Calculated properties

Q: What does rev-vdW-DF2 give for solid Y(C9H19N2)(C5Me5)2 (C9H19N2 has SMILES CCC(=NC(C)C)[N-]C(C)C) (molecular crystal, space group P21/c, Z = 4 in the primitive cell)?
A: The mean Y–N bond distance is 2.362 Å, the mean Y–C bond distance is 2.690 Å, the closest approach of carbon and hydrogen atoms in different molecules is 2.43 Å, the minimum intermolecular C–C distance is 3.39 Å and the minimum intermolecular H–H distance is 2.26 Å.

Q: What does rev-vdW-DF2 give for solid Y2(C4H14NSi2)6 (C4H14NSi2 has SMILES C[SiH](C)[N-][SiH](C)C) (molecular crystal, space group P-1, Z = 2 in the primitive cell)?
A: The mean Y–N bond distance is 2.361 Å, the mean bridged Y-Y distance is 3.652 Å, the minimum intermolecular H–H distance is 2.18 Å, the closest approach of silicon and hydrogen atoms in different molecules is 3.18 Å and the closest approach of carbon and hydrogen atoms in different molecules is 2.80 Å.